Simulation summary

r2SCAN + T-matrix predicts that V on Si's site in 4H-SiC (space group P63mc) (4H polytype, quasi-cubic (k) Si site, charge -1, 2 unpaired electrons) (remark: not checked against measurements; the defect's scattering is probably a little low; a charged defect's resonance can depend on the cell's size; leaves out scattering by the defect's spin or reorientation) has a lowest resonant phonon-scattering frequency (sharp or broad, from the scattering phase shifts) of 5.2 THz.
PBEsol (partly with r2SCAN force constants) + T-matrix gives the point defect F_i in monoclinic HfO2 (space group P2_1/c) (q = -1) (remark: not checked against measurements; the defect's scattering is probably a little low; a charged defect's resonance can depend on the cell's size; the host's anharmonic force constants fit less well than usual) a lowest resonant phonon-scattering frequency (sharp or broad, from the scattering phase shifts) of 4.7 THz.
r2SCAN + T-matrix predicts that the point defect P_i in beta-Ga2O3 (q = +5) (remark: not checked against measurements; the defect's scattering is probably a little low; a charged defect's resonance can depend on the cell's size; rough, as a distortion around the defect is nearly unstable) has a lowest resonant phonon-scattering frequency (sharp or broad, from the scattering phase shifts) of 0.72 THz.